Calculated properties

Within r²SCAN, Ca₂Ir₄Ge₃Sb in P4̄m2, tetragonal is found to have a Ca 3d projected DOS at the Fermi level (states/eV per Ca atom) of 0.37, an Ir 5d projected DOS at the Fermi level (states/eV per Ir atom) of 0.47, a Ge 4s projected DOS at the Fermi level (states/eV per Ge atom) of 0.048, a Ge 4p projected DOS at the Fermi level (states/eV per Ge atom) of 0.31, a Sb 5s projected DOS at the Fermi level (states/eV per Sb atom) of 0.033 and a Sb 5p projected DOS at the Fermi level (states/eV per Sb atom) of 0.47.
Within r²SCAN, MgHf₂Pd₃ in P4/mmm, tetragonal is found to have a DOS(E_F) of 0.66 per eV per atom.